NiInTe₂ (No. 122) by r2SCAN+rVV10 => Bader partial charge averaged over Ni sites 0.08 e, Bader partial charge averaged over In sites 0.71 e, Bader partial charge averaged over Te sites -0.40 e
Y₂Pd₆Sb₃ (No. 189) by r²SCAN => Bader partial charge averaged over Y sites 1.78 e, Bader partial charge averaged over Pd sites -0.53 e, Bader partial charge averaged over Sb sites -0.13 e
C15H22O2 (C2) by r2SCAN+rVV10 => Bader partial charge averaged over C sites 0.11 e, Bader partial charge averaged over H sites 0.03 e, Bader partial charge averaged over O sites -1.21 e
Mg₂ZnO₃ (No. 36) by r²SCAN => Bader partial charge averaged over Mg sites 1.73 e, Bader partial charge averaged over Zn sites 1.25 e, Bader partial charge averaged over O sites -1.57 e
WCr (No. 221) by r²SCAN => Bader partial charge averaged over W sites -0.24 e, Bader partial charge averaged over Cr sites 0.24 e
Sr2MgPd3Sn4 (P-4m2) by r²SCAN => Bader partial charge averaged over Sr sites 1.41 e, Bader partial charge averaged over Mg sites 1.49 e, Bader partial charge averaged over Pd sites -0.99 e, Bader partial charge averaged over Sn sites -0.34 e
SrAg7Zn5 (Imm2) by r²SCAN => Bader partial charge averaged over Sr sites 1.39 e, Bader partial charge averaged over Ag sites -0.26 e, Bader partial charge averaged over Zn sites 0.09 e
Mg₃MoN₄ (No. 31) by r²SCAN => Bader partial charge averaged over Mg sites 1.71 e, Bader partial charge averaged over Mo sites 2.26 e, Bader partial charge averaged over N sites -1.84 e
C₁₂H₂₄N₆O₆S₄ (No. 2) by r2SCAN+rVV10 => Bader partial charge averaged over C sites 0.22 e, Bader partial charge averaged over H sites 0.28 e, Bader partial charge averaged over O sites -1.42 e, Bader partial charge averaged over N sites -1.34 e, Bader partial charge averaged over S sites 1.79 e
Pd₆AlSb₂ (No. 189) by r²SCAN => Bader partial charge averaged over Pd sites -0.48 e, Bader partial charge averaged over Al sites 1.91 e, Bader partial charge averaged over Sb sites 0.49 e
Ag4ZnGa4 (I4/mmm) by r²SCAN => Bader partial charge averaged over Ag sites -0.15 e, Bader partial charge averaged over Zn sites 0.27 e, Bader partial charge averaged over Ga sites 0.08 e
FrTlPb (Cm) by r²SCAN => Bader partial charge averaged over Fr sites 0.68 e, Bader partial charge averaged over Tl sites -0.29 e, Bader partial charge averaged over Pb sites -0.40 e